First-principles data

At the derived from HSE06, and from a hydrogen-like model (on r2SCAN+rVV10's band mass), and from the study of a defect (r2SCAN+rVV10, against HSE06's band edges) level, a Cl-on-Se substitution in Bi₄As₂Se₃ (P3̄m1) shows a formation energy of ionized Cl with the Fermi level at the conduction band minimum of 0.15 eV.